Simulation summary

- RuSi (Pm-3m), interstitial B next to a vacancy of Ru: LAK + defect scattering theory (remark: not checked against measurements) residual resistivity in the dilute limit 11.3 μΩ cm per at.%
- VSi2 (P6222), interstitial B next to a vacancy of V, in a hole beside the vacant site: PBEsol + defect scattering theory (remark: not checked against measurements; only the initial slope, as a whole at.% may add far less) residual resistivity in the dilute limit (averaged over directions) 78.9 μΩ cm per at.%
- Cu2Al3 (P-3m1), C at a vacancy of Cu near Cu on Al's site, replacing one 1a Al atom: RPBE + defect scattering theory (remark: not checked against measurements; may depend on the cell's size) residual resistivity in the dilute limit (averaged over directions) 30.6 μΩ cm per at.%
- Ni5Al3 (Cmmm, orthorhombic), defect pair of a N interstitial and a vacancy on the Ni sublattice (N_i–V_Ni), V_Ni(4e), a shorter than b: r2SCAN + defect scattering theory (remark: not checked against measurements) residual resistivity in the dilute limit (averaged over directions) 39.3 μΩ cm per at.%, residual resistivity in the dilute limit (along a) 28.4 μΩ cm per at.%, residual resistivity in the dilute limit (along b) 60.6 μΩ cm per at.%, residual resistivity in the dilute limit (along c) 28.8 μΩ cm per at.%
- CoSi2 (Fm-3m), added Zn atom, having taken the site of one Co, which it pushed off: PBEsol + defect scattering theory (remark: not checked against measurements; less reliable, as a host atom has left its site) residual resistivity in the dilute limit 13.2 μΩ cm per at.%
- Cu3Al (Pmmn), added Al atom, having taken the site of one Cu, which it pushed off, with the a axis shorter than b: LAK + defect scattering theory (remark: not checked against measurements; may not be converged with the cell's size; a host atom left its site as it relaxed; may depend on the cell's size; another form has nearly the same energy) residual resistivity in the dilute limit (averaged over directions) 8.61 μΩ cm per at.%
- Al6Re (Cmcm, orthorhombic), substitutional Cl (Cl_Re) in the off-centre configuration: RPBE + defect scattering theory (remark: not checked against measurements; only the initial slope, as a whole at.% may add far less; may depend on the cell's size) residual resistivity in the dilute limit (averaged over directions) 168 μΩ cm per at.%
- Al3Hf (I4/mmm, tetragonal), defect pair of a C interstitial and a vacancy on the Hf sublattice (C_i–V_Hf), Strukturbericht D0_22: PBEsol + defect scattering theory (remark: not checked against measurements; probably only metastable against splitting into two defects) residual resistivity in the dilute limit (averaged over directions) 32.5 μΩ cm per at.%
- dihafnium silicide (I4/mcm, tetragonal), defect pair of an O interstitial and a vacancy on the Hf sublattice (O_i–V_Hf): r2SCAN + defect scattering theory (remark: not checked against measurements) residual resistivity in the dilute limit (averaged over directions) 93.0 μΩ cm per at.%, residual resistivity in the dilute limit (along a) 121 μΩ cm per at.%, residual resistivity in the dilute limit (along c) 37.3 μΩ cm per at.%
- Al3Zr (I4/mmm), interstitial O next to a vacancy of Zr, D023 structure: r2SCAN + defect scattering theory (remark: not checked against measurements) residual resistivity in the dilute limit (averaged over directions) 63.4 μΩ cm per at.%, residual resistivity in the dilute limit (along a) 47.8 μΩ cm per at.%, residual resistivity in the dilute limit (along c) 94.8 μΩ cm per at.%
- tantalum trialuminide (I4/mmm, tetragonal), defect pair of a N interstitial and a vacancy on the Al sublattice (N_i–V_Al), vacant Al 2b site, D0_22 (TiAl3-type) lattice: RPBE + defect scattering theory (remark: not checked against measurements; only the initial slope, as a whole at.% may add far less; may not be converged with the cell's size; spin-orbit coupling would change it) residual resistivity in the dilute limit (averaged over directions) 64.8 μΩ cm per at.%
- diplatinum silicide (I4/mmm, tetragonal), N_Pt-derived rearranged defect: LAK + defect scattering theory (remark: not checked against measurements; a host atom left its site as it relaxed) residual resistivity in the dilute limit (averaged over directions) 19.8 μΩ cm per at.%
- Ru2Al3 (I4/mmm, tetragonal), C at a vacancy of Al near Al on Ru's site: r2SCAN + defect scattering theory (remark: not checked against measurements) residual resistivity in the dilute limit (averaged over directions) 47.6 μΩ cm per at.%, residual resistivity in the dilute limit (along a) 32.7 μΩ cm per at.%, residual resistivity in the dilute limit (along c) 77.6 μΩ cm per at.%
- Al2Ti (Cmmm, orthorhombic), defect pair of a N interstitial and a vacancy on the Al sublattice (N_i–V_Al), V_Al on the 2b site, cell setting with a < b: r2SCAN + defect scattering theory (remark: not checked against measurements) residual resistivity in the dilute limit (averaged over directions) 22.2 μΩ cm per at.%, residual resistivity in the dilute limit (along a) 14.4 μΩ cm per at.%, residual resistivity in the dilute limit (along b) 21.2 μΩ cm per at.%, residual resistivity in the dilute limit (along c) 31.1 μΩ cm per at.%
- Zr3Al (Pm-3m, cubic), additional atom of zirconium, on an Al site, having kicked out the Al atom: PBEsol + defect scattering theory (remark: not checked against measurements; a host atom left its site as it relaxed) residual resistivity in the dilute limit 61.4 μΩ cm per at.%
- Al5W (P6322), interstitial O next to a vacancy of Al, vacancy on the 2d Al site, in a hole beside the vacant site: PBEsol + defect scattering theory (remark: not checked against measurements; only the initial slope, as a whole at.% may add far less; probably only metastable against splitting into two defects) residual resistivity in the dilute limit (averaged over directions) 53.2 μΩ cm per at.%